DFT results

| Crystal | System | Method | Remark | Reaction energy (from the separated reactants to the adsorbed products) [eV] | Reaction energy (from the separated reactants to the separated products) [eV] |
|---|---|---|---|---|---|
| amorphous HfO2 with 6.7 OH per nm² | reaction [C6H4FN]H* + Hf(NMe2)4 → [C6H4FN]Hf(NMe2)3* + HNMe2 (Hf(NMe2)4 = tetrakis(dimethylamido)hafnium) at a full inhibitor layer of FC6H4NH2 (bound by FC6H4NH2 + OH* → C6H5NF* + H2O; 3.3 per nm²), 1.19 nm² cell | r²SCAN+rVV10 | not checked against measurements; one patch of a glass that a learned potential made; other bonds change too | 0.18 | 0.17 |